Simulation summary

formula; space group; method; remark; formation energy per atom [eV atom⁻¹]
Sc4Ni4GaSi3; No. 10; MS-B86bl; doubtful: it includes the strain energy of another functional's geometry; -0.70
TaPd2Au6; No. 12; MS-B86bl; doubtful: it includes the strain energy of another functional's geometry; -0.16
Ti6Fe4AlIn; No. 139; BEEF-vdW; -; -0.30
Co8Pt3; No. 12; r2SCAN+rVV10; doubtful: it includes the strain energy of another functional's geometry; -0.08
Fe2Co2Al; No. 166; DFT (r2SCAN); -; -0.30
YRhBi2; P4/nmm; r2SCAN-L; doubtful: it includes the strain energy of another functional's geometry; -0.55
Ti2V2AlN3; No. 194; PET-OMAD-S (machine-learned potential); -; -1.45
Cs4OBr2; No. 139; DFT (LDA); doubtful: it includes the strain energy of another functional's geometry; -1.67
InAl5P2BiAs3; No. 1; DFT-PBEsol; -; -0.31
HfTiZnN; No. 63; SOGGA11; -; -1.10
Ga5P2As2Sb; No. 5; TM; doubtful: it includes the strain energy of another functional's geometry; -0.27
NaMg2AlSe4; No. 121; OFR2; doubtful: it includes the strain energy of another functional's geometry; -1.19